- m-HfO2 (111) slab in vacuum (P21/c, 5 cation layers), 49 Å² surface cell, 3 HCl added to each of the top and bottom faces: r2SCAN on r2SCAN+rVV10 geometries (remark: not checked against measurements; sensitive to the arrangement of H) magnitude of the difference between its faces' vacuum levels 0.00 eV
- unsupported thin film of zincblende ZnO (F-43m) cut parallel to (110), 10 cation layers thick, Miller indices referred to a 4.5 × 4.5 × 4.5 Å cell, 2×2 surface cell, 3 HF adsorbed per 58 Å² cell on each surface: r2SCAN+rVV10 (remark: not checked against measurements; sensitive to the arrangement of H) magnitude of the difference between its faces' vacuum levels 0.01 eV, change in ionisation energy from the bare film (from the bulk band edge, mean of both faces) 0.29 eV